Simulation summary

ordered Cs0.25K0.75H (space group I4/mmm, No. 139), (001) plane strained biaxially by +2.4%, remaining dimensions unchanged; DFT (PBEsol) (remark: without LO-TO splitting); highest zone-center phonon frequency: 683 cm⁻¹
Nb3Mo5 (space group Fmmm, No. 69); HSEsol; density of states within about 0.2 eV of the Fermi level: 0.370 states/eV per atom
A15 Cr3Ge; AM05 (remark: doubtful: it includes the strain energy of another functional's geometry); formation energy: -0.18 eV per atom
Ge4Si3C (space group Pm, No. 6); optB88-vdW; density of states within about 0.2 eV of the Fermi level: 0.120 states/eV per atom